Crystal  Space group  Method  Result
InGaTeSe  P3m1, trigonal  r²SCAN+rVV10  minimum gallium–selenium bond distance d_min 2.56 Å; minimum indium–gallium bond distance d_min 2.60 Å; minimum indium–tellurium bond distance d_min 2.78 Å
Fr2Pu2O7  C2/m, monoclinic  r2SCAN  minimum plutonium–oxygen bond distance d_min 1.81 Å; minimum francium–oxygen bond distance d_min 3.04 Å
TiTaPt6  P4/mmm, tetragonal  r2SCAN  distance between nearest platinum atoms 2.79 Å; minimum tantalum–platinum bond distance d_min 2.79 Å; minimum titanium–platinum bond distance d_min 2.79 Å
Sc7BBr12  R-3, rhombohedral  r²SCAN+rVV10  minimum scandium–boron bond distance d_min 2.34 Å; minimum scandium–bromine bond distance d_min 2.69 Å
LaCoNi  Imma, orthorhombic  r2SCAN  distance between nearest cobalt atoms 2.43 Å; minimum cobalt–nickel bond distance d_min 2.62 Å; minimum lanthanum–nickel bond distance d_min 2.91 Å
Mg2InVN4  Pmn2_1, orthorhombic  r2SCAN  minimum vanadium–nitrogen bond distance d_min 1.79 Å; minimum magnesium–nitrogen bond distance d_min 2.06 Å; minimum indium–nitrogen bond distance d_min 2.14 Å
Zr2PdAs2  P63/mmc  r2SCAN  minimum palladium–arsenic bond distance d_min 2.36 Å; minimum zirconium–arsenic bond distance d_min 2.74 Å
Y8GeSe3S3  R-3m, rhombohedral  r2SCAN  minimum yttrium–sulfur bond distance d_min 2.74 Å; minimum yttrium–germanium bond distance d_min 2.81 Å; minimum yttrium–selenium bond distance d_min 2.89 Å
Hf4Ta2C3As3  C2/c, monoclinic  r2SCAN  minimum tantalum–carbon bond distance d_min 2.25 Å; minimum hafnium–carbon bond distance d_min 2.31 Å; minimum tantalum–arsenic bond distance d_min 2.69 Å
Y3Ag2Si3  Cmcm  r2SCAN  distance between nearest silicon atoms 2.38 Å; minimum silver–silicon bond distance d_min 2.58 Å; minimum yttrium–silicon bond distance d_min 2.94 Å
K3Ag3HgCl8  R-3m, rhombohedral  r²SCAN+rVV10  minimum mercury–chlorine bond distance d_min 2.70 Å; minimum silver–chlorine bond distance d_min 2.77 Å; minimum potassium–chlorine bond distance d_min 3.05 Å
(C4H6O4)(CH4N2S)2  P-1, triclinic  r²SCAN+rVV10  minimum hydrogen–nitrogen bond distance d_min 1.01 Å; minimum carbon–hydrogen bond distance d_min 1.09 Å; minimum carbon–oxygen bond distance d_min 1.21 Å; minimum carbon–nitrogen bond distance d_min 1.33 Å; minimum carbon–sulfur bond distance d_min 1.71 Å